orthorhombic La3BiAs2 in Immm, No. 71
functional: r2SCAN meta-GGA
density of states within about 0.2 eV of the Fermi level: 0.067 states/eV per atom

cubic Mg6NPSb2 in Fm-3m, No. 225
functional: DFT (PBEsol)
remark: without LO-TO splitting
highest zone-center phonon: 510 cm-1

monoclinic PdAg5 in P2/m, No. 10
functional: optB88-vdW
density of states within about 0.4 eV of the Fermi level: 0.264 states/eV per atom

cubic Ba2CaSeO6 in Fm-3m, No. 225
functional: MACE-MPA-0+D3(BJ) (machine-learned potential)
highest zone-centre vibration of the computed cell: 666.6 cm⁻¹
energy of mixing from Ba3SeO6 and Ca3SeO6 in the R-3 structure: -108.5 meV/atom

hexagonal BaGaSi in P-6m2, No. 187
functional: HSE06 hybrid DFT
volume: 26.7 Å³/atom

alpha-TiPd, -1.2% (100) biaxial strain
functional: r2SCAN meta-GGA
longest distance from Pd to its first shell of neighbours: 2.939 Å
strain normal to the (100) plane: 1.341 %

tetragonal Na2LiTaS4 in P-42m, No. 111, -1% axial strain in the [100] direction
functional: PET-OMat-S+D3(BJ) (machine-learned potential)
energy relative to the unstrained cell: 0.278 meV/atom
uniaxial stress, positive in tension: -0.273 GPa

monoclinic Ca6SeS5 in C2/m, No. 12
functional: HSE06 hybrid DFT
highest zone-centre vibration of the computed cell: 275.2 cm⁻¹

trigonal LiHgBiF6 in P3, No. 143
functional: SevenNet-l3i5 (machine-learned potential)
formation energy: -2.22 eV/atom

rhombohedral SbCoF6 in R-3, No. 148
functional: r2SCAN meta-GGA
remark: doubtful: the run may have ended in a false, metastable or unconverged electronic or spin state
density of states within about 0.2 eV of the Fermi level: 0.583 states/eV per atom
spin polarisation near the Fermi level: -61.98 %

Y3Pd2Ga in P4/mmm
functional: PBEsol+DMFT
largest lasting moment of a d shell in the paramagnet: 0.000 μB
largest instantaneous moment of a d shell: 0.746 μB
mass enhancement of the quasiparticles: 1.005

tetragonal Y2PBi in P4/nmm, No. 129
functional: r2SCAN meta-GGA
density: 5.655 g/cm³
mean distance to the nearest neighbour: 2.776 Å
lattice constant a: 4.982 Å
lattice constant c: 9.886 Å
mean distance from the P site to its 5 nearest neighbours: 2.676 Å

cubic Sc2RhZn in Fm-3m, No. 225
functional: HSE06 hybrid DFT
remark: without LO-TO splitting
highest zone-center phonon: 251 cm-1

hexagonal SrHgSn in P63mc, No. 186, -2% axial strain in the [0001] direction
functional: DFT (PBEsol)
density of states within about 0.2 eV of the Fermi level: 0.134 states/eV per atom
energy relative to the unstrained cell: 1.691 meV/atom
uniaxial stress, positive in tension: -0.964 GPa

tetragonal TiCoSi in P4/nmm, No. 129, under 5 GPa pressure
functional: r2SCAN meta-GGA
lattice constant a: 3.570 Å
lattice constant c: 6.024 Å
density: 5.836 g/cm³
mean distance to the nearest neighbour: 2.379 Å
shortest distance from Si to its first shell of neighbours: 2.275 Å
longest distance from Si to its first shell of neighbours: 2.275 Å

trigonal TiTa3C2 in P3m1, No. 156
functional: DFT (PBEsol)
remark: doubtful: the cell is unstable against strain in DFT
elastic constant C11: 442.5 GPa
elastic constant C12: 162.7 GPa
elastic constant C13: 110.2 GPa
elastic constant C33: 461.5 GPa
elastic constant C44: -613.1 GPa

rhombohedral ordered Sn0.2Ge0.8S0.2Se0.8 in R3m, No. 160, -3% [0001] uniaxial strain, lateral dimensions fixed
functional: r2SCAN meta-GGA
theoretical band gap: 0.45 eV

kesterite silver zinc tin sulfide
functional: HSE06 hybrid DFT
volume: 23.3 Å³/atom

cubic NbNiGe in F-43m, No. 216, lattice fixed to that of NbNiSn
functional: TPSS
magnetic moment: 0.00 μB/atom

monoclinic Ga4Al3N5As2 in Cm, No. 8
functional: HSE06 hybrid DFT
remark: doubtful: it includes the strain energy of another functional's geometry
formation energy: -0.53 eV/atom

tetragonal oxygen difluoride (OF2) in I41/amd, No. 141, under 2 GPa pressure
functional: PBEsol+D3
theoretical band gap: 2.15 eV

monoclinic ordered Sn0.5Ge0.25Si0.25 in C2, No. 5, -1.2% axial strain in the [100] direction
functional: PET-OMat-S (machine-learned potential)
remark: without LO-TO splitting
highest zone-center phonon: 417 cm-1

hexagonal TaNiSi in P-6m2, No. 187
functional: PBEsol+DMFT
largest lasting moment of a d shell in the paramagnet: 0.045 μB
largest instantaneous moment of a d shell: 1.003 μB
mass enhancement of the quasiparticles: 1.100

monoclinic AuGeAs2 in C2/m, No. 12, under 10 GPa pressure
functional: r2SCAN meta-GGA
longest distance from Ge to its first shell of neighbours: 2.673 Å
change in volume: -10.29 %

hexagonal HfWSe2Te2 in P-6m2, No. 187, lattice fixed to that of VWSe2Te2
functional: DFT (PBEsol)
density of states within about 0.2 eV of the Fermi level: 0.668 states/eV per atom

LiAlSnS4 in I-4
functional: r2SCAN meta-GGA
theoretical band gap: 2.96 eV

CsMg4PAs2 in P4/mmm
functional: r2SCAN meta-GGA
hole mass (harmonic mean over directions): 1.013 m_e

TaCu3 in Fm-3m
functional: PET-MAD-S 1.6 (machine-learned potential)
lowest optical phonon at the zone centre (negative if imaginary): 154.4 cm⁻¹

tetragonal CuAgAl2Se4 in I-4, No. 82
functional: DFT-LDA
bulk modulus: 74 GPa

trigonal In2Ga4P3Sb3 in P3m1, No. 156, lattice fixed to that of In2Ga4As3Sb3
functional: r2SCAN meta-GGA
remark: without LO-TO splitting
highest zone-center phonon: 334 cm-1

tetragonal vanadium diselenide (VSe2) in P42/mnm, No. 136
functional: PBEsol+DMFT
largest lasting moment of a d shell in the paramagnet: 0.547 μB
largest instantaneous moment of a d shell: 1.917 μB
mass enhancement of the quasiparticles: 1.547

Sc2O2Te in P-3m1
functional: HSE06 hybrid DFT
remark: doubtful
theoretical smallest direct gap: 1.158 eV